First-principles data

SnSi2CGe2 [Cm, #8] was studied in PET-OMAD-S (machine-learned potential), where its Voigt–Reuss–Hill shear modulus equals 47.02 GPa, its E_Hill equals 119.7 GPa, its Hill-averaged Poisson ratio equals 0.272 and its Vickers hardness HV from an empirical formula equals 7.101 GPa.
Ag4SeTe [Pc, #7] was studied in DFT-PBEsol, where its Voigt–Reuss–Hill shear modulus equals 14.76 GPa, its E_Hill equals 41.47 GPa, its Hill-averaged Poisson ratio equals 0.404, its polycrystalline longitudinal sound velocity equals 3.278 km s⁻¹, its transverse sound velocity vt of the polycrystalline aggregate equals 1.315 km s⁻¹ and its Debye temperature ΘD from the average sound velocity equals 161.5 K.
Sn2GeSe6 [C2/m, #12] was studied in MACE-MPA-0+D3(BJ) (machine-learned potential), where its Voigt–Reuss–Hill shear modulus equals 14.40 GPa, its E_Hill equals 36.56 GPa and its Hill-averaged Poisson ratio equals 0.270.
Sn2Ge3 [Cm, #8] was studied in PET-OMat-S (machine-learned potential), where its Voigt–Reuss–Hill shear modulus equals 29.92 GPa and its E_Hill equals 73.99 GPa.